Sc3P in Pnma, Mg_Sc defect (3-fold site), 1 in 24 / PET-OMAD-S (machine-learned potential) / substitutional energy 0.7 eV
AgC4N3 in Ima2, Br_Ag defect, 1 in 4 / revTPSS (remark: doubtful: it includes the strain energy of another functional's geometry) / substitutional energy 0.9 eV
MgNi2Si2 in I4/mmm, In_Si defect, 1 in 10 / r²SCAN+rVV10 / substitutional energy 1.5 eV
BaIr2In9 in P6/mmm, Cd_In defect (10-fold site), 1 in 18 / GGA-PBEsol / substitutional energy 0.0 eV
Mg2YBiO6 in R3, W substituting for Bi, 1 in 4 / r²SCAN+rVV10 (remark: doubtful: it includes the strain energy of another functional's geometry) / substitutional energy -4.7 eV
cubic BaSnO3 in Pm-3m, Ru substituting for Sn, 1 in 8 / HSE (remark: doubtful: it includes the strain energy of another functional's geometry) / substitutional energy 2.3 eV
In4Al3As2Sb5 in Cm, Cd_Al defect (next to 4 Sb), 1 in 9 / r²SCAN / substitutional energy 0.8 eV
Ti2TaPt3 in Imma, Nb_Ti defect (next to 8 Pt, 2 Ta and 2 Ti), 1 in 12 / HSE / substitutional energy 0.5 eV
Mn3Rh2Se8 in C2/m, Ir_Rh defect, 1 in 4 / MACE-MPA-0 (machine-learned potential) (remark: not the ground state) / substitutional energy 0.5 eV
PdCu2Sn2 in P-6m2, Zn_Pd defect, 1 in 6 / MACE-MPA-0 (machine-learned potential) / substitutional energy 1.4 eV
VPt3S8 in P-3m1, Nb substituting for Pt (site 1 of 2), 1 in 9 / MACE-MPA-0 (machine-learned potential) (remark: doubtful: it includes the strain energy of another functional's geometry) / substitutional energy -1.4 eV
Ge3Se2Te in P3m1, P_Se defect (site 2 of 2), 1 in 8 / rVV10 / substitutional energy 1.1 eV